Simulation summary

| crystal | symmetry | case | theory | specific surface energy [J m-2] |
|---|---|---|---|---|
| IrSiTe | P2_1/c, monoclinic | (010) slab, 6.3 Å thick layer | DFT-r2SCAN | 1.4 |